Computed values

Q: What does PBEsol on r2SCAN+rVV10 geometries give for an unsupported 6-cation-layer Hf0.5Zr0.5O2 (101) slab cleaved from the tetragonal P42/nmc phase (orientation referred to a 3.6 × 3.6 × 5.2 Å cell, alternate Hf and Zr planes, clean slab, 2 Lu replacing Hf and 1 O vacancy per 45 Å² lateral cell, dopants at the surface cation layer) (remark: not checked against measurements; the doped film is only metastable)?
A: The Lu dopant solution energy vs. bixbyite Lu2O3 taken in and monoclinic HfO2 expelled is -0.499 eV per Lu and the change in vacuum-level discontinuity on dopant incorporation (surface near the dopants minus remote surface) is -0.33 eV.

Task: estimate the LDA on r2SCAN+rVV10 geometries result for the 6-cation-layer rutile (P42/mnm) TiO2(110) slab in vacuum (2×1 cell, bare faces, 2 lutetium in place of titanium and 1 oxygen vacancy per 38 Å² cell, dopants in the middle layers) (remark: not checked against measurements).
Answer: solution energy (taking up bixbyite Lu2O3 and giving off rutile TiO2) 1.138 eV per Lu and doping-induced change in vacuum-level offset (absolute value) 0.83 eV

Q: What does r2SCAN on r2SCAN+rVV10 geometries give for an unsupported (-111) nanosheet comprising 6 cationic layers of m-ZrO2 (P21/c) (no surface passivation, Lu incorporated on Zr sites of the uppermost cation layer, 2 per 44 Å² cell along with 1 oxygen vacancy) (remark: not checked against measurements)?
A: The Lu dopant solution energy vs. bixbyite Lu2O3 taken in and monoclinic ZrO2 expelled is -0.045 eV per Lu and the change in vacuum-level discontinuity on dopant incorporation (surface near the dopants minus remote surface) is -0.79 eV.